DFT results

1. amorphous InGaZnO4 (a-InGaZnO4), O atom (bonded to 1 In and 2 Ga; 3.12 Å from the defect) at an O vacancy holding two H (charge +2; as one H on metal and a hydroxyl; the missing O was bonded to 3 In and 1 Ga; nearest metals In at 2.1 Å, In at 2.2 Å, Ga at 2.3 Å, In at 2.4 Å and Ga at 3.4 Å): LAK on r2SCAN geometries (remark: such values missed their lab check; a learned potential made the glass) quadrupole coupling C_Q of ¹⁷O 2.88 MHz